Simulation summary

Ba3Fe2O5Te [P4/mmm] by r²SCAN -> rms displacement at 298 K (Ba, c) 0.086 Å, rms displacement at 298 K (Ba, perpendicular to c) 0.081 Å, rms displacement at 298 K (Fe, c) 0.069 Å, rms displacement at 298 K (Fe, perpendicular to c) 0.078 Å, rms displacement at 298 K (O, c) 0.094 Å, rms displacement at 298 K (O, perpendicular to c) 0.089 Å
tantalum nitride TaN [I4_1md] by r²SCAN -> rms displacement at 298 K (Ta, c) 0.037 Å, rms displacement at 298 K (Ta, perpendicular to c) 0.037 Å, rms displacement at 298 K (N, c) 0.055 Å, rms displacement at 298 K (N, perpendicular to c) 0.054 Å
RbMo(SO4)2 [P-3] by r2SCAN+U -> rms displacement at 298 K (Rb, c) 0.165 Å, rms displacement at 298 K (Rb, perpendicular to c) 0.138 Å, rms displacement at 298 K (Mo, c) 0.098 Å, rms displacement at 298 K (Mo, perpendicular to c) 0.079 Å, rms displacement at 298 K (S, c) 0.101 Å, rms displacement at 298 K (S, perpendicular to c) 0.086 Å
nickel titanium sulfide NiTi2S4 [C2/m] by r²SCAN -> rms displacement at 298 K (Ni, a) 0.094 Å, rms displacement at 298 K (Ni, b) 0.096 Å, rms displacement at 298 K (Ni, c) 0.097 Å, rms displacement at 298 K (Ti, a) 0.079 Å, rms displacement at 298 K (Ti, b) 0.085 Å, rms displacement at 298 K (Ti, c) 0.083 Å